{"compound": "Ge dangling bond (backed by two Ge and one Si) with added Cl near the interface of SiO2 on relaxed Si0.25Ge0.75(001)", "system": "at a depth of 0.5 Å in the Si0.25Ge0.75 from interface 2", "method": "HSE", "remark": "one site in one model; shallow levels aren't counted; a lower structure may be missing", "thermodynamically stable charge state for all Fermi levels in the Si0.25Ge0.75 gap [e]": 0.00}